Calculations on the Ni₂AgCuIn₈(1 1 0) surface (P422) (4.6 Å slab) with DFT-HSE06 yield a computed bandgap of 0.00 eV.
Calculations on Ba₂Al (P6̄2m) with HSE03 yield a computed bandgap of 0.00 eV.
Calculations on the Tl₂ReCl₂Br₄(1 1 0) surface (C2/m) (11.5 Å slab) with DFT-HSE06 (remark: not the ground state) yield a computed bandgap of 2.40 eV.
Calculations on ordered Zn₀.₄Cd₀.₆S₀.₂Te₀.₈ (P1) with DFT-HSE06 yield a computed bandgap of 1.74 eV.
Calculations on the rock-salt uranium antimonide(0 0 1) surface (9.1 Å slab) with PBEsol+SOC yield a computed bandgap of 0.00 eV. Experimentally, bulk USb (NaCl type, Fm-3m) has a band gap of 0 eV (metallic, no gap).
Calculations on the (100) surface of SrMg2Ag4 (I4/mmm) (7.2 Å film) with r²SCAN+SOC yield a computed bandgap of 0.00 eV.
Calculations on the Ga₆SbAs₅(101̄0) surface (P31m) (6.1 Å slab) with HSE06@PBE yield a computed bandgap of 1.29 eV.
With HSE06+D3(BJ), we obtain for a 2D slab of GeSeTe (P3m1) (N = 2 layers) a computed bandgap of 0.00 eV.
With r²SCAN+SOC, we obtain for the Ca₂YAu₂AgIn₃(0 1 0) surface (Amm2) (13.5 Å slab) a computed bandgap of 0.00 eV.
Calculations on UVC₂ (Pnma) with DFT-HSE06 yield a computed bandgap of 0.00 eV.
With DFT-HSE06, we obtain for the NiRhF₆(101̄0) surface (R3̄) (4.3 Å slab) a computed bandgap of 0.51 eV.
With HSEsol, we obtain for the BaMg₂AuAg(1 0 0) surface (I4mm) (6.7 Å slab) a computed bandgap of 0.00 eV.
Calculations on Bi₂SbAu₃F₁₈ (Immm) with DFT-HSE06 yield a computed bandgap of 0.00 eV.
Calculations on the (100) surface of Ga4NAs2Sb (I-42m) (11.0 Å film) with DFT-HSE06 yield a computed bandgap of 0.00 eV.
With r²SCAN+D3(BJ), we obtain for the IrIn₂O₆(0 0 1) surface (P4₂/mnm) (4.9 Å slab) a computed bandgap of 0.00 eV.
With DFT-r2SCAN, we obtain for a (110) slab of LaY₄Au₅ (thickness ≈ 10 Å, Cu substituted for the outermost Au) a computed bandgap of 0.00 eV.